DFT results

NiZrSb [Pnma, orthorhombic] by r2SCAN → Zr 4d contribution to N(EF) in states per eV per Zr atom 0.81, Ni 3d contribution to N(EF) in states per eV per Ni atom 0.41, Sb 5s contribution to N(EF) in states per eV per Sb atom 0.007, Sb 5p contribution to N(EF) in states per eV per Sb atom 0.092
GaIn₃Pt₄Sr₂ [P4̄m2, tetragonal] by r2SCAN → Sr 4d contribution to N(EF) in states per eV per Sr atom 0.36, Pt 5d contribution to N(EF) in states per eV per Pt atom 0.26, In 5s contribution to N(EF) in states per eV per In atom 0.094, In 5p contribution to N(EF) in states per eV per In atom 0.42, Ga 4s contribution to N(EF) in states per eV per Ga atom 0.058, Ga 4p contribution to N(EF) in states per eV per Ga atom 0.54
Sr2Rh4ZnGa3 [P-4m2] by r2SCAN → Sr 4d contribution to N(EF) in states per eV per Sr atom 0.22, Rh 4d contribution to N(EF) in states per eV per Rh atom 0.36, Zn 3d contribution to N(EF) in states per eV per Zn atom 0.010, Ga 4s contribution to N(EF) in states per eV per Ga atom 0.057, Ga 4p contribution to N(EF) in states per eV per Ga atom 0.40
FeWP [P2₁/m, monoclinic] by r2SCAN → W 5d contribution to N(EF) in states per eV per W atom 0.95, Fe 3d contribution to N(EF) in states per eV per Fe atom 0.79, P 3p contribution to N(EF) in states per eV per P atom 0.062
Bi₃Sc₄Se [Cmmm, orthorhombic] by r2SCAN+rVV10 → Sc 3d contribution to N(EF) in states per eV per Sc atom 0.56, Bi 6s contribution to N(EF) in states per eV per Bi atom 0.002, Bi 6p contribution to N(EF) in states per eV per Bi atom 0.076, Se 4p contribution to N(EF) in states per eV per Se atom 0.041
Mn₂TbBaO₅ [P4/nmm, tetragonal] by r2SCAN+U → Ba 5d contribution to N(EF) in states per eV per Ba atom 0.001, Tb 5d contribution to N(EF) in states per eV per Tb atom 0.006, Mn 3d contribution to N(EF) in states per eV per Mn atom 0.16, O 2p contribution to N(EF) in states per eV per O atom 0.045
AuPd₃YB [P6/mmm, hexagonal] by r2SCAN → Y 4d contribution to N(EF) in states per eV per Y atom 0.62, Pd 4d contribution to N(EF) in states per eV per Pd atom 0.18, Au 5d contribution to N(EF) in states per eV per Au atom 0.073, B 2p contribution to N(EF) in states per eV per B atom 0.37
Sn₃As₂P [I4/mmm, tetragonal] by r2SCAN → Sn 5s contribution to N(EF) in states per eV per Sn atom 0.14, Sn 5p contribution to N(EF) in states per eV per Sn atom 0.20, As 4s contribution to N(EF) in states per eV per As atom 0.023, As 4p contribution to N(EF) in states per eV per As atom 0.25, P 3p contribution to N(EF) in states per eV per P atom 0.26
PdZr₂Sb [P2₁/m, monoclinic] by r2SCAN → Zr 4d contribution to N(EF) in states per eV per Zr atom 1.02, Pd 4d contribution to N(EF) in states per eV per Pd atom 0.22, Sb 5s contribution to N(EF) in states per eV per Sb atom 0.010, Sb 5p contribution to N(EF) in states per eV per Sb atom 0.088
SnCu₂BaGe [P4/nmm, tetragonal] by r2SCAN → Ba 5d contribution to N(EF) in states per eV per Ba atom 0.51, Cu 3d contribution to N(EF) in states per eV per Cu atom 0.17, Sn 5s contribution to N(EF) in states per eV per Sn atom 0.089, Sn 5p contribution to N(EF) in states per eV per Sn atom 0.44, Ge 4s contribution to N(EF) in states per eV per Ge atom 0.040, Ge 4p contribution to N(EF) in states per eV per Ge atom 0.78
L12 Pd₃Ti [Pm3̄m, cubic] by r2SCAN → Ti 3d contribution to N(EF) in states per eV per Ti atom 0.91, Pd 4d contribution to N(EF) in states per eV per Pd atom 0.063
InMgSr₂ [Fm3̄m, cubic] by r2SCAN → Sr 4d contribution to N(EF) in states per eV per Sr atom 0.60, In 5s contribution to N(EF) in states per eV per In atom 0.024, In 5p contribution to N(EF) in states per eV per In atom 0.99
Rh₂ScSi [I4/mmm, tetragonal] by r2SCAN → Sc 3d contribution to N(EF) in states per eV per Sc atom 0.21, Rh 4d contribution to N(EF) in states per eV per Rh atom 0.27, Si 3p contribution to N(EF) in states per eV per Si atom 0.22
Cu₂Pt₈Rh₃ [P1̄, triclinic] by r2SCAN → Rh 4d contribution to N(EF) in states per eV per Rh atom 2.08, Pt 5d contribution to N(EF) in states per eV per Pt atom 1.25, Cu 3d contribution to N(EF) in states per eV per Cu atom 0.51
Al₈YCa₃ [P3m1, trigonal] by r2SCAN → Ca 3d contribution to N(EF) in states per eV per Ca atom 0.47, Y 4d contribution to N(EF) in states per eV per Y atom 0.90, Al 3p contribution to N(EF) in states per eV per Al atom 0.34
AlMn₄Ti₅ [P4/mmm, tetragonal] by r2SCAN → Ti 3d contribution to N(EF) in states per eV per Ti atom 0.53, Mn 3d contribution to N(EF) in states per eV per Mn atom 0.72, Al 3p contribution to N(EF) in states per eV per Al atom 0.20
CuSi64 [R-3m] by r2SCAN → Cu 3d contribution to N(EF) in states per eV per Cu atom 0.011, Si 3p contribution to N(EF) in states per eV per Si atom 0.054
LaAu2GaGe [P4/nmm] by r2SCAN → Ge 4p contribution to N(EF) in states per eV per Ge atom 0.32
Pd₅MgSc₄ [P4/mmm, tetragonal] by r2SCAN → Sc 3d contribution to N(EF) in states per eV per Sc atom 0.63, Pd 4d contribution to N(EF) in states per eV per Pd atom 0.16
AlCo₄Y [P6̄m2, hexagonal] by r2SCAN → Y 4d contribution to N(EF) in states per eV per Y atom 0.34, Co 3d contribution to N(EF) in states per eV per Co atom 0.66, Al 3p contribution to N(EF) in states per eV per Al atom 0.32
InYCa [P3m1, trigonal] by r2SCAN → Ca 3d contribution to N(EF) in states per eV per Ca atom 0.14, Y 4d contribution to N(EF) in states per eV per Y atom 0.29, In 5s contribution to N(EF) in states per eV per In atom 0.004, In 5p contribution to N(EF) in states per eV per In atom 0.092
Ga₂Ni₄Y₂Sr [C2/m, monoclinic] by r2SCAN → Sr 4d contribution to N(EF) in states per eV per Sr atom 0.30, Y 4d contribution to N(EF) in states per eV per Y atom 0.71, Ni 3d contribution to N(EF) in states per eV per Ni atom 0.53, Ga 4s contribution to N(EF) in states per eV per Ga atom 0.029, Ga 4p contribution to N(EF) in states per eV per Ga atom 0.49
Ag₂Cu₃Pd₆ [R3̄m, rhombohedral] by r2SCAN → Pd 4d contribution to N(EF) in states per eV per Pd atom 0.78, Cu 3d contribution to N(EF) in states per eV per Cu atom 0.11, Ag 4d contribution to N(EF) in states per eV per Ag atom 0.053
CaPt2B [P6222] by r2SCAN → Ca 3d contribution to N(EF) in states per eV per Ca atom 0.29, Pt 5d contribution to N(EF) in states per eV per Pt atom 0.26, B 2p contribution to N(EF) in states per eV per B atom 0.41